Calculated properties

When IrAlO4 (Cmmm) is calculated with hybrid DFT (HSE06), the volume per atom is 9.7 Å3/atom. We ran PET-OMat-S (machine-learned potential) on Mg2Y6C (C2/m) and found that its volume per atom is 27.4 Å3/atom.